First-principles data

A Nb(Zr) center in ZrOTe (space group P4/nmm) was studied in HSE06, where its (+/0) thermodynamic transition level above the valence band edge equals 0.06 eV and its (+/0) thermodynamic transition level below the conduction band edge equals 1.23 eV.